DFT results

Q: What does r2SCAN meta-GGA give for magnesium chromium nitride (Mg3CrN4) [#31]?
A: The excess energy of the non-polar reference phase over the polar crystal is 191 meV atom⁻¹.